First-principles data

We ran RPBE//rev-vdW-DF2 on the reaction Ta(NH3)* → Ta* + NH3* on N-terminated ε-TaN(10-11) and found that its activation energy from the adsorbed reactant is 1.24 eV.
We ran optB88-vdW//rev-vdW-DF2 on Ru(0001): cyclo[CH₂CH₂CH₂CH₂CH₂CH₂CHCH]* → cyclo[CH₂CH₂CH₂CHCH₂CH₂CHCH]* + H* (remark: the same calculation in rev-vdW-DF2 missed its lab check) and found that its activation energy from the adsorbed reactant is 0.89 eV and its TS energy vs. gas-phase reactant is -0.88 eV.
We ran RPBE//rev-vdW-DF2 on the bond scission step H₂O* → OH* + H* on the Al/Ni-terminated (110) facet of NiAl at an initial coverage of 10.7 O* per nm² (cell cross-section 0.94 nm^2) (remark: the surface itself rearranges; the barrier may be too high, as the path starts above the reactants' lowest state) and found that its activation energy from the adsorbed reactant is 1.28 eV.
When SiI₃OCH(CH₂N(CH₃)₂)(CH₃)* dissociation to SiI₃* + dmap* over NiSi(111) (Ni/Si termination) (dmap: 1-dimethylamino-2-propoxide) is calculated with r²SCAN+rVV10//rev-vdW-DF2 (remark: the same calculation in rev-vdW-DF2 missed its lab check; a lower path, on which other bonds change too, may exist; it probably has a faster way to split; only an estimate, as no saddle converged), the activation energy from the adsorbed reactant is 1.19 eV and the TS energy vs. gas-phase reactant is -0.80 eV.
We ran optB88-vdW//rev-vdW-DF2 on C₂H₄* → CH₂CH* + H* on Rh(211) (remark: the same calculation in rev-vdW-DF2 missed its lab check) and found that its activation energy from the adsorbed reactant is 0.47 eV and its TS energy vs. gas-phase reactant is -1.09 eV.
We ran r²SCAN+rVV10//rev-vdW-DF2 on BH₂OC(CH₃)(CHC(CH₃)(O))* → BHOC(CH₃)(CHC(CH₃)(O))* + H* on Co(0001) (remark: the same calculation in rev-vdW-DF2 missed its lab check) and found that its activation energy from the adsorbed reactant is 0.44 eV and its TS energy vs. gas-phase reactant is -1.46 eV.
We ran rev-vdW-DF2 on the reaction cyclo[CH(SiH₃)CHCHCHCH]* → (Cp)* + SiH₃* on Co/Si-terminated CoSi₂(110) (remark: this method missed its lab check; it probably has a faster way to split) and found that its activation energy from the adsorbed reactant is 1.98 eV and its TS energy vs. gas-phase reactant is 0.56 eV.
We ran rev-vdW-DF2 on the reaction Cu(CH3CH(CH2)CH3)* → Cu(CH3C(CH2)CH3)* + H* on Al-terminated θ-CuAl2(001) (remark: this method missed its lab check; the barrier may be too low, as DFT didn't follow the whole path) and found that its activation energy from the adsorbed reactant is 0.71 eV.
When SiHCl₂_ads → SiHCl_ads + Cl_ads on silicon-terminated Mo₅Si₃(110) is calculated with optB88-vdW//rev-vdW-DF2 (remark: the same calculation in rev-vdW-DF2 missed its lab check), the activation energy from the adsorbed reactant is 0.84 eV.
We ran r²SCAN+rVV10//rev-vdW-DF2 on decomposition of adsorbed CHCHC to adsorbed CHC and adsorbed CH on Al/Sc-terminated Al₃Sc(111) (remark: the same calculation in rev-vdW-DF2 missed its lab check; the saddle has no imaginary mode on a rigid slab) and found that its activation energy from the adsorbed reactant is 1.39 eV.
We ran r²SCAN+rVV10//rev-vdW-DF2 on MoOBr₂_ads → MoBr₂_ads + O_ads on silicon-terminated Mo₃Si(110) (remark: the same calculation in rev-vdW-DF2 missed its lab check) and found that its activation energy from the adsorbed reactant is 0.56 eV.
When the reaction Mo((CH3)3CNH)(NH2)* → Mo((CH3)3CNH2)(NH)* on Mo/N-terminated β-Mo2N(001) is calculated with r²SCAN+rVV10//rev-vdW-DF2 (remark: the same calculation in rev-vdW-DF2 missed its lab check; the program warned about an electronic state), the activation energy from the adsorbed reactant is 2.17 eV.
When CH₃CCH₃* → CH₃CCH₂* + H* on W(110) is calculated with rev-vdW-DF2 (remark: this method missed its lab check), the activation energy from the adsorbed reactant is 0.02 eV.
We ran rev-vdW-DF2 on Al(CH₃)₃Cl_ads → Al(CH₃)₃_ads + Cl_ads on aluminum-terminated RuAl(100) (remark: this method missed its lab check; an adsorbate has partly split) and found that its activation energy from the adsorbed reactant is 0.04 eV.
When SiCl₃OCH(CH₃)₂* dissociation into SiCl₂OCH(CH₃)₂* and Cl* on the Si-terminated C49-TiSi₂(021) surface (a < c < b) is calculated with optB88-vdW//rev-vdW-DF2 (remark: the same calculation in rev-vdW-DF2 missed its lab check; the saddle is mainly another motion than the bond's breaking), the activation energy from the adsorbed reactant is 0.66 eV and the TS energy vs. gas-phase reactant is -0.04 eV.
When the reaction Ta((CH3)3CN)(CH3NCH2)(N(CH3)2)2* → Ta((CH3)3CN)(N(CH3)2)2* + CH3NCH2* on Si-terminated TaSi2(10-12) is calculated with optB88-vdW//rev-vdW-DF2 (remark: the same calculation in rev-vdW-DF2 missed its lab check), the activation energy from the adsorbed reactant is 0.79 eV.
We ran optB88-vdW//rev-vdW-DF2 on the reaction SiCl2I2* → SiCl2I* + I* on Si-terminated tetragonal WSi2(112) (remark: the same calculation in rev-vdW-DF2 missed its lab check; an adsorbate has partly split) and found that its activation energy from the adsorbed reactant is 0.08 eV.
We ran rev-vdW-DF2 on the reaction SiCl3I* → SiCl3* + I* on Si-terminated NbSi2(10-12) (remark: this method missed its lab check) and found that its activation energy from the adsorbed reactant is 0.21 eV and its TS energy vs. gas-phase reactant is -0.35 eV.
When CH₃CH* → CH₂CH* + H* on Cu(111) is calculated with optB88-vdW//rev-vdW-DF2 (remark: the same calculation in rev-vdW-DF2 missed its lab check), the activation energy from the adsorbed reactant is 0.89 eV.
When the reaction Si(CH3)2(N(CH3)2)* → Si(CH3)(N(CH3)2)* + CH3* on Mo(110) is calculated with r²SCAN+rVV10//rev-vdW-DF2 (remark: the same calculation in rev-vdW-DF2 missed its lab check), the activation energy from the adsorbed reactant is 0.60 eV.
When CH₃C(C)(CH₃)NH₂* → CH₃C(C)CH₃* + NH₂* on Ir(111) is calculated with r²SCAN+rVV10//rev-vdW-DF2 (remark: the same calculation in rev-vdW-DF2 missed its lab check), the activation energy from the adsorbed reactant is 1.09 eV.
We ran optB88-vdW//rev-vdW-DF2 on the reaction Ti(CH3CH(CH3)O)2* → Ti(CH3CH(CH3)O)* + CH3CH(CH3)O* on Al-terminated γ-TiAl(110) (remark: the same calculation in rev-vdW-DF2 missed its lab check) and found that its activation energy from the adsorbed reactant is 1.29 eV.
We ran r²SCAN+rVV10//rev-vdW-DF2 on the surface reaction cyclo[CCHCHCHCH]* → CHCHCHCHC* over the Al/Rh-terminated (110) plane of RhAl (remark: the same calculation in rev-vdW-DF2 missed its lab check; the saddle has no imaginary mode on a rigid slab) and found that its activation energy from the adsorbed reactant is 1.10 eV.
When the reaction CH₃NCCH₂* → CH₃N* + CH₂C* on Ru/Si-terminated CsCl-type RuSi(110) is calculated with r²SCAN+rVV10//rev-vdW-DF2 (remark: the same calculation in rev-vdW-DF2 missed its lab check), the activation energy from the adsorbed reactant is 1.05 eV and the TS energy vs. gas-phase reactant is -1.04 eV.